DFT results

## tetragonal MoGa2O6 in P42/mnm
HSE06 hybrid DFT results
calculated bandgap energy: 2.0 eV

## 3C-SiC in F-43m
r2SCAN meta-GGA results
calculated bandgap energy: 1.7 eV
expt.: band gap 2.42 eV (cubic)

## tetragonal SnGa2MoTa8 in P42/mmc
r2SCAN meta-GGA results
calculated bandgap energy: 0.0 eV

## rhombohedral RbTe2O6 in R-3m
DD-r²SCANH with spin-orbit coupling results
calculated bandgap energy: 2.1 eV